Simulation summary

| Compound | Symmetry | Case | Theory | Theoretical energy band gap [eV] |
|---|---|---|---|---|
| CoSi (cobalt monosilicide) | Immm, No. 71 | +2.25% shear strain between [010] and [001] | HISS | 0.0 |